Within rev-vdW-DF2, the reaction CoCp(CO)* → Co(Cp)* + CO* on Co(0001) is found to have a Co-C bond length in the transition state (breaking bond) of 2.51 Å, a modulus of the imaginary harmonic frequency of the transition structure on a rigid slab of 103 1/cm, a net adsorbate charge at the transition state from Bader analysis of -0.19 e and a zero-point energy correction to the forward activation energy of 0.00 eV.
Within r2SCAN, W at the coincidence interface of Cu(111) with Si-terminated 3C-SiC(111) (one solute atom per 0.72 nm², matched at 13:9 surface cells, rotated by 13.9°, SiC strained by -1.4% and -1.4%) (remark: this method missed its lab check; an idealized interface, with no sites tried inside the SiC; the conductor would break within itself first) is found to have a Rice-Wang change in work of separation per solute atom, solute on the Cu fracture surface (negative if embrittling) of 0.97 eV and a ΔW_sep per unit area, solute staying with the Cu slab on separation of 0.22 J/m2.
Within r2SCAN, a pair made of the F interstitial and a B-on-Ga substitution in wurtzite gallium mononitride (space group P6₃mc) (charge -1, C3v symmetry, local vibrational mode: the 2nd highest of 7) is found to have an isotopic shift Δν in the harmonic approximation (¹⁰B relative to ¹¹B at the B atom of the defect) of 3.9 1/cm and a change in harmonic vibrational frequency upon ¹⁵N labeling of one ¹⁴N located 2.16 Å from the F of the defect of -6.4 1/cm.
Within G0W0@ωB97X-D3(BJ)//ωB97X-D3(BJ), gaseous CH3CHF2 (name: 1,1-difluoroethane) (remark: not checked against measurements) is found to have a binding energy of the occupied level numbered 10 from the HOMO, degenerate sets counted once of 22.0 eV, a binding energy of the occupied level numbered 11 from the HOMO, degenerate sets counted once of 25.4 eV, a binding energy of the occupied level numbered 12 from the HOMO, degenerate sets counted once of 37.4 eV and a binding energy of the occupied level numbered 13 from the HOMO, degenerate sets counted once of 38.9 eV.
Within rev-vdW-DF2, the reaction 5/3 AlH3(N(CH3)3)(g) + WCl5(g) → W(s) + 5/3 AlCl3(g) + 5/3 N(CH3)3(g) + 5/2 H2(g) (remark: this method missed its lab check, putting depositions too far uphill) is found to have a reaction energy (electronic) of -4.27 eV, a ΔG_rxn (200 °C, each gas at 1 bar) of -6.24 eV, a ΔG_rxn (300 °C, each gas at 1 bar) of -6.62 eV and a ΔG_rxn (400 °C, each gas at 1 bar) of -7.00 eV.
S on Ge's site in diamond-cubic Ge (space group Fd-3m) (charge +2) was studied in PBEsol (remark: from a small supercell, whose images affect the defect strongly), where its distance between S and its 4 nearest Ge neighbours equals 2.53 Å.
thulium-doped Hf₀.₅Zr₀.₅O₂, monoclinic P21/c polymorph, 18.8% cation-site substitution, 4.69% of O sites vacant as compensation (fully relaxed, single Hf₁₃Zr₁₃Tm₆O₆₁ SQS) was studied in r2SCAN+rVV10, where its Bader charge of Tm (average) equals 2.21 e.
barium-doped tetragonal HfO₂ (space group P42/nmc) with Ba on 6.25% of its cation sites and compensating vacancies on 3.12% of its O sites (on a (001) polar-phase template at -2% epitaxial strain, in its own energetically favored orientation, one Hf₃₀Ba₂O₆₂ quasirandom configuration) was studied in PBEsol (remark: not checked against measurements; the tetragonal cell is distorted, and is tetragonal only on average), where its average high-frequency dielectric constant ε∞ equals 5.08.
Within RPBE, W diffusion along the symmetric tilt grain boundary of hcp Ru with boundary plane (101̄3) and tilt axis [12̄10] (remark: the same calculation in r2SCAN missed its lab check) is found to have an energy of W in the substitutional position above its ground-state configuration there of 0.00 eV and an energy of the W–vacancy pair on the Ru lattice sites above the W ground-state configuration there of 1.88 eV.
Within r2SCAN+rVV10 on rev-vdW-DF2 geometries, an ordered monolayer of the thiol C11H22S (R-SH → RS* + ½ H2, R = undec-10-enyl) on bare Cu(100) (4.51 molecules per nm², 2 per cell) (remark: not checked against measurements) is found to have a Φ_bare of 4.65 eV.
The reaction Al-N + NH3 → Al-NH2 + H-N of one molecule with one Al-N bond in a-Al₃O₃N (at one 1.91 Å bond picked as typical, with the attacked Al bonded to 1 O and 3 N, and the leaving N to 4 Al at angles of 87°, 113° and 114° to the bond, with the molecule beside it, before it reacts) was studied in r2SCAN+rVV10 (remark: a learned potential made the glass; other bonds change too), where its net charge on the attacked Al by Bader partitioning equals 2.43 e, its Bader charge on the leaving N atom equals -2.38 e, its QTAIM charge of the molecule's N atom equals -1.54 e and its q_Bader(transferred H) equals 0.44 e.
Within HSE06, C on O's site next to Sc on Hf's site in HfZrO4 (space group Pc) (polar orthorhombic phase, Hf and Zr in alternate (001) planes, charge +2, spin 1/2, on the O site with 1 Hf and 2 Zr at a mean 2.11 Å, about C1 symmetry, nucleus: O with 1 C at 1.41 Å, 2 Zr at 2.19 to 2.35 Å and 1 Hf at 2.25 Å, 1.41 Å from the atom with the most spin) is found to have a smallest-magnitude principal value of the ¹⁷O hyperfine tensor of 3.29 MHz, a principal component of A(¹⁷O) with the second-largest magnitude of 4.80 MHz, a ¹⁷O A-tensor eigenvalue of largest magnitude of -29.2 MHz and a core-polarization contribution to the ¹⁷O isotropic hyperfine coupling constant of 7.35 MHz.
The band of the Si-O stretch of OH bonded to Hf and Si (mixed with the torsion of OH bonded to Si; 2 modes per cell) at the reacting site before the step Hf-O-H* + Ti(OMe)4 → Hf-O-Ti(OMe)3* + MeOH (earlier: HfCl4 binds at O-H and loses Cl as HCl, then H2O replaces the grafted group's Cl with OH, releasing HCl (three times)) on α-cristobalite SiO₂(101) slab bearing 4.9 single silanols (≡Si-OH) per square nanometer of surface (in-plane cell area of 1.6 nm²) was studied in rev-vdW-DF2 (remark: such values missed their lab check in r2SCAN+rVV10), where its ω_harm (intensity-weighted mean) equals 821 1/cm.
an O vacancy near the interface of HfO2/SiO2 on Si(001) (model 2) (3.1 Å into the amorphous HfO2 from interface 3, the second interface of SiO2 with HfO2, at a site bonded to 3 Hf) was studied in r2SCAN (remark: one site in one model; a nearby site is lower; a lower state of another sort isn't counted; includes a wider rearrangement of the stack; not converged with the cell's size; a lower structure may be missing; the same calculation in HSE06 missed its lab check), where its (+2/+1) charge transition level above the Si VBM equals 0.58 eV.
Within harmonic transition-state theory on r2SCAN+rVV10//rev-vdW-DF2, the reaction Al(EtCp)Cl* → Al(EtCp)* + Cl* on Al/Co-terminated CoAl(110) (remark: the same calculation in rev-vdW-DF2 missed its lab check on barriers; an adsorbate's ring lies on the surface, and has nearly left its metal; the barrier may be too low, as DFT didn't follow the whole path; the slab's lower magnetic state isn't used) is found to have a log₁₀ of the forward rate constant kf (s⁻¹) at 200 °C of 2.4, a log₁₀ of the forward rate constant kf (s⁻¹) at 300 °C of 4.1 and a log₁₀ of the forward rate constant kf (s⁻¹) at 400 °C of 5.3.
Within RPBE on r2SCAN geometries, dissolved Ca in CuAl2 (space group I4/mcm) (rich limits set by the pure elements or spontaneous vacancies, ignoring other compounds) (remark: the same calculation in r2SCAN missed its lab check; this route is in doubt) is found to have an equilibrium activation energy Q for diffusion via Al vacancies in the Cu-rich limit, measured from its lowest-energy site of 1.51 eV and an Al-rich equilibrium activation enthalpy of diffusion via V_Al, with its most stable site as the zero of energy of 1.74 eV.